compound & symmetry & functional & result \\
\hline
Nb6GaTe & Pm-3 & GGA-PBEsol & ΔH_f -0.25 eV/atom \\
KCu3Te2 & C2/m & r²SCAN & density 5.74 g/cm3; energy above the convex hull of competing phases 22 meV per atom; cohesive energy per atom 3.24 eV/atom \\